Computed values

Ti3Ta2Re4Pd [No. 123]
functional: r²SCAN
bulk modulus: 241 GPa

Co2ZnGa4Ge [No. 35]
functional: r²SCAN+rVV10
net moment: 0.0 μB per atom

Mo6ZnP(210) slab [No. 200]
functional: r²SCAN
surface energy: 2.8 J/m²

CaMgS2 [No. 141]
functional: r²SCAN
density: 2.60 g/cm³
cohesive energy: 4.45 eV/atom